Simulation summary

Compound & Space group & Theory & Real part of the complex refractive index at 589 nm with excitonic effects & experiment \\
\hline
lonsdaleite (carbon) & P6₃/mmc, No. 194 & HSE06+BSE & 2.454 & C (diamond, Fd-3m): refractive index = 2.42 (at 514.5 nm) \\